{"formula": "Mo2 W1(010) surface", "sg": "C2/m, #12", "case": "4.4 Å film", "xc": "DFT-PBEsol", "E_surf [J m⁻²]": 3.17}
{"formula": "Au5Ag", "sg": "C2/m", "case": "(100) surface, 21.5 Å film", "xc": "WC", "density of states N(E) averaged over approximately EF ± 0.2 eV [states/eV per atom]": 0.310}
{"formula": "C6 Li1", "sg": "Cmmm, #65", "case": "O_C center, 1 in 24", "xc": "DFT-r2SCAN", "remark": "doubtful: it includes the strain energy of another functional's geometry", "ΔE_sub [eV]": 2.01}
{"formula": "Hg1 Na2 Sn1", "sg": "F-43m, #216", "case": "Al_Hg center, 1 in 8", "xc": "DFT-PBEsol", "density of states N(E) averaged over approximately EF ± 0.4 eV [states/eV per atom]": 0.238}
{"formula": "4Hb-TaSe2", "sg": "P63/mmc", "case": "sheet, 2 layers", "xc": "DFT (LDA)", "density of states N(E) averaged over approximately EF ± 0.2 eV [states/eV per atom]": 0.679}
{"formula": "rutile MnF2(001) surface", "case": "9.9 Å film", "xc": "DFT-PBEsol", "remark": "not the ground state", "calculated band gap [eV]": 1.37, "expt.": "bulk MnF2 (rutile, P42/mnm): band gap = 9.0 eV"}
{"formula": "roquesite (CuInS2)", "case": "(110)-oriented surface, 7.8 Å film", "xc": "DFT-HSE06", "VBM depth below vacuum [eV]": 5.82, "expt.": "CuInS2 (I-42d): ionisation energy = 5.05 eV"}
{"formula": "As1 O8 P1 Sb2", "case": "two-dimensional (2D) nanosheet", "xc": "GLLB-SC", "electron effective mass [m0]": 0.94}
{"formula": "Be1 Hg1 Te3 Zn1(010) surface", "sg": "Cm, #8", "case": "6.4 Å film", "xc": "DFT-r2SCAN", "calculated Eg (direct) [eV]": 1.866}
{"formula": "Ba2 Hf1 O9 Sr1 Ti2", "sg": "P3m1, #156", "xc": "DFT-PBE", "lattice constant a [Å]": 5.734, "lattice constant c [Å]": 7.038}
{"formula": "LiNbO2", "sg": "P63/mmc", "case": "(11-20) surface, 4.3 Å film", "xc": "DFT-r2SCAN", "mean nearest-neighbour distance [Å]": 1.934, "film thickness measured between the outermost atomic centers [Å]": 2.911, "minimum nearest-neighbour distance [Å]": 1.904}
{"formula": "O5 Ta2(010) surface", "sg": "Cmmm, #65", "case": "19.5 Å film", "xc": "DFT-r2SCAN", "mean nearest-neighbour distance [Å]": 1.933, "film thickness measured between the outermost atomic centers [Å]": 17.57, "minimum nearest-neighbour distance [Å]": 1.882}
{"formula": "Hf4TiN5", "sg": "C2/m", "case": "neutral Hf vacancy (site 2 of 2), 30-atom cell", "xc": "DFT-PBEsol", "density of states N(E) averaged over approximately EF ± 0.4 eV [states/eV per atom]": 0.256}
{"formula": "Hf1 N2 Zr1(110) surface", "sg": "P4/mmm, #123", "case": "6.9 Å film", "xc": "DFT-PBE", "mean nearest-neighbour distance [Å]": 2.221, "film thickness measured between the outermost atomic centers [Å]": 4.803, "minimum nearest-neighbour distance [Å]": 2.143}
{"formula": "BeBr2", "sg": "C2/c", "case": "B substituting for Be, 1 in 10", "xc": "PBE+D3(BJ)", "cell spin magnetic moment [Bohr magnetons]": 0.999}
{"formula": "TaSTe", "sg": "I-4m2", "case": "neutral Te vacancy, 24-atom cell, from the pure elements", "xc": "AM05", "remark": "doubtful: it includes the strain energy of another functional's geometry", "E_f [eV]": 1.42}